formula, symmetry, case, expt., functional, ionization potential [eV]
Al2PAs, Pmn21, "(110) surface, 10.2 Å film", -, PW91, 5.5
cubic aluminum nitride, "F4̄3m, cubic", "(110) facet, film thickness 10.8 Å", "AlN (P63mc): ionisation energy = 9.5 eV (air-exposed epitaxial film, unchanged after sputter and anneal, synchrotron ARUPS)", r2SCAN, 5.7